Task: estimate the HSE result for SrPbZnReO<sub>6</sub> (I-4).
Answer: computed bandgap energy 0.00 eV

Task: estimate the GGA-PBEsol result for CaPd<sub>3</sub>Al<sub>2</sub> (P6/mmm) (remark: doubtful).
Answer: electronic density of states near the Fermi level (within about 0.4 eV) 0.280 states/eV per atom

Task: estimate the GGA-PBEsol result for Al_Mn in F7K2Mn2Rb (I4/mmm) (1/4 substitution) (remark: not the ground state).
Answer: substitution energy E<sub>sub</sub> -1.88 eV

Q: What does HSE give for the (10-10) surface of Co2Ni2Cu (P-3m1) (4.3 Å film)?
A: The computed bandgap energy is 0.00 eV.

Task: estimate the PBE0+SOC result for ordered Sc<sub>0.2</sub>In<sub>0.4</sub>Ga<sub>0.4</sub>N (Cm).
Answer: computed widest gap in the density of states around E<sub>F</sub> 2.834 eV and computed highest occupied to lowest unoccupied eigenvalue gap 2.834 eV

Task: estimate the r2SCAN+SOC result for the Pt<sub>Mo</sub><sup>×</sup> defect (site 4 of 5) in WMo<sub>8</sub>Pt<sub>3</sub> (P2/m) (24-atom host supercell, chemical potentials taken from the elemental phases) (remark: doubtful: it includes the strain energy of another functional's geometry).
Answer: ΔE<sub>f</sub> -0.69 eV

Task: estimate the DFT-LDA result for the (010) surface of Ge3O4 (Pbam) (12.5 Å film).
Answer: ionisation energy 6.02 eV

Task: estimate the HSE result for the (110) surface of Li2CaI4 (C2/m) (13.0 Å film).
Answer: computed smallest direct gap 4.953 eV

Task: estimate the r²SCAN result for the C<sub>N</sub> defect (site 1 of 3) in InGa<sub>3</sub>Al<sub>2</sub>N<sub>6</sub> (C2) (sublattice concentration 1/18).
Answer: length of lattice vector a 10.15 Å, unit-cell edge length b 4.573 Å, c-axis lattice parameter 6.379 Å, mean dopant–neighbour distance over the 4 closest atoms 2.020 Å and relative change in volume per atom 0.726 %

Q: What does r²SCAN give for the (110) surface of BeCN2 (I-42d) (5.4 Å film)?
A: The ionisation energy is 6.82 eV.

Q: What does HSE give for the ordered Mg<sub>0.25</sub>Cd<sub>0.75</sub>S<sub>0.75</sub>Se<sub>0.25</sub> (11-20) surface (P3m1) (6.2 Å thick film)?
A: The computed bandgap energy is 3.03 eV.

Task: estimate the GGA-PBEsol result for a Co2Si2Sm(101) slab (I4/mmm) (10.8 Å slab).
Answer: electronic density of states near the Fermi level (within about 0.2 eV) 2.245 states/eV per atom, spin polarization P close to the Fermi level 69.48 % and largest atomic spin magnetic moment 5.542 Bohr magnetons

Task: estimate the r²SCAN result for the Mo<sub>W</sub> defect (site 1 of 3) in VW<sub>3</sub>N<sub>4</sub> (Pmm2) (sublattice concentration 1/12).
Answer: substitution energy E<sub>sub</sub> -0.53 eV

Task: estimate the r²SCAN result for ordered PtSe<sub>1.4</sub>S<sub>0.2</sub>Te<sub>0.4</sub> (P-1) (dopants far apart).
Answer: electronic density of states near the Fermi level (within about 0.4 eV) 0.235 states/eV per atom

Task: estimate the r²SCAN result for VBiO<sub>3</sub> (Pnma).
Answer: net magnetic moment μ 0.40 Bohr magnetons per atom

Q: What does PET-OMat-S+D3(BJ) (machine-learned potential) give for the Te<sub>As</sub> defect (site 1 of 2) in In<sub>6</sub>GaP<sub>5</sub>As<sub>2</sub> (Cm) (sublattice concentration 1/6)?
A: The substitution energy E<sub>sub</sub> is 0.07 eV.

Q: What does GGA-PBEsol give for the MoCoGa (110) surface (F-43m) (11.8 Å thick film)?
A: The surface energy is 2.75 J/m^2.

Task: estimate the GGA-PBEsol result for the (010) surface of Rh4NiZn (C2/m) (3.9 Å film) (remark: doubtful).
Answer: electronic density of states near the Fermi level (within about 0.2 eV) 1.938 states/eV per atom

Task: estimate the GGA-PBEsol result for the (100) surface of Li2RuSnO6 (Pnn2) (7.4 Å film).
Answer: E<sub>vac</sub> − E<sub>F</sub> 5.96 eV

Task: estimate the GGA-PBEsol result for Ge substituting for O in rock-salt CaO (Fm-3m) (12.5% Ge).
Answer: total magnetization of the cell 2 Bohr magnetons and largest atomic spin magnetic moment 0.794 Bohr magnetons

Q: What does PET-OMat-S (machine-learned potential) give for La4PdPt3Ge4N4 (I-42m)?
A: The formation enthalpy is -0.97 eV atom⁻¹.

Task: estimate the optB86b-vdW result for Sn substituting for In (next to 4 As) in In5As3S3 (Pm) (1 in 15) (remark: doubtful: it includes the strain energy of another functional's geometry).
Answer: substitution energy E<sub>sub</sub> 0.77 eV

Task: estimate the MS1 result for the Sn<sub>i</sub><sup>×</sup> defect in ordered Sn<sub>0.1</sub>Si<sub>0.9</sub> (I-4) (30-atom supercell).
Answer: computed highest occupied to lowest unoccupied eigenvalue gap 0.000 eV

Q: What does r²SCAN give for CaZn<sub>3</sub>Ge<sub>2</sub> (C2/m)?
A: The electronic density of states near the Fermi level (within about 0.4 eV) is 0.203 states/eV per atom.